First-principles data

Ir3Na3SeS5 [Cm, no. 8] was studied in HSE06, where its mean atomic volume equals 18.2 Å3/atom.